DFT results

[r2SCAN] zuktamrurite (iron diphosphide): density = 5.20 g cm⁻³, energy above the convex hull of competing phases = -38 meV per atom, cohesive energy per atom = 4.25 eV/atom [expt.: density 5.107 g/cm³ (loellingite, 298 K)]
[r2SCAN] Li2BeNb2O5 (lithium beryllium niobium oxide) (R3m): bulk elastic modulus = 172 GPa
[r2SCAN] CaPtIn4 intermetallic (Cmcm): density = 8.14 g cm⁻³, energy above the convex hull of competing phases = 7 meV per atom, cohesive energy per atom = 3.49 eV/atom, density of states at the Fermi level = 0.30 per eV per atom
[r2SCAN] actinium oxychloride (AcOCl) (P4/nmm), (001) slab: ionisation energy = 7.03 eV
[r2SCAN] ScIn3S6 (scandium indium sulfide) (R3): elastic shear modulus = 30 GPa, E-modulus = 80 GPa
[r2SCAN+rVV10] MoGa6Al7Sb6As7S (R3): density = 4.67 g cm⁻³, energy above the convex hull of competing phases = 190 meV per atom, cohesive energy per atom = 3.54 eV/atom
[the study of a defect (r2SCAN, along one configuration coordinate)] ZnBe2SeS2 (Cmc2_1), P_{S}: room-temperature spectral width of the acceptor emission = 0.39 eV, Huang-Rhys factor of the defect = 7.2
[r2SCAN+rVV10] WCd7As16 (I222): density = 6.20 g cm⁻³, energy above the convex hull of competing phases = 152 meV per atom, cohesive energy per atom = 2.75 eV/atom
[r2SCAN+rVV10] Ge(SO4)(SeO3) (P-3): density = 4.00 g cm⁻³, energy above the convex hull of competing phases = 51 meV per atom, cohesive energy per atom = 4.25 eV/atom
[r2SCAN] Fe2Co intermetallic (P-3m1), (0001) slab: surface energy σ = 2.91 J/m²
[HSEsol] Cs23AlTh12Se36 (cesium aluminum thorium selenide) (Cm): magnetic moment = 0.00 μB/atom
[r2SCAN] CoRhGa2 intermetallic (Fm-3m), H_{i}: interstitial hydrogen binding energy = -1.03 eV, effective volume of one added hydrogen atom = 4.8 Å^3, total magnetic moment of the cell with one extra H atom relative to the pristine cell = 0.05 μB
[HSE06] actinium phosphide (AcP) (Fm-3m): theoretical direct band gap = 0.72 eV
[r2SCAN] Ac3MnSi5 (Fdd2), neutral Mn vacancy, Mn-rich: defect formation enthalpy ΔH_f = 0.05 eV
[PET-MAD, by classical dynamics] Na2ZnGeO4 (Pc), element: Na, temperature: 600, vacancies: 2 (remark: perhaps an upper limit): log₁₀ D_tr of Na (or upper bound) at 600 K for a vacancy fraction of 2% on its sublattice (universal-potential MD) = -6.89 cm²/s
[r2SCAN] Be3AsN (Pm-3m): bulk elastic modulus = 153 GPa
[r2SCAN+rVV10] aluminum arsenite (AlAsO3) (P6_322): elastic shear modulus = 37 GPa, E-modulus = 92 GPa
[r2SCAN] Cu6Al19Se32 (copper aluminum selenide) (Cm), (100) slab: surface energy σ = 0.30 J/m²
[r2SCAN] BaCa2Zn3Te2O12 (I41/acd), (110) surface: surface energy σ = 1.75 J/m²
[r2SCAN] Sr4Co3O10 (strontium cobalt oxide) (P2_1/c), (010) slab, on: anion: adsorption energy of atomic hydrogen on a surface anion = -1.89 eV
[r2SCAN] Zr6Ni16Ge7 (Fm-3m): bulk elastic modulus = 190 GPa
[r2SCAN] Fe6Al7 intermetallic (R-3m): bulk elastic modulus = 128 GPa
[r2SCAN+rVV10] ZnTlGaSb2 (zinc thallium gallium antimonide) (P4bm), spin polarization neglected: bulk elastic modulus = 51 GPa
[r2SCAN] HfPd4PtPb2 intermetallic (I4/mmm): elastic shear modulus = 20 GPa, E-modulus = 55 GPa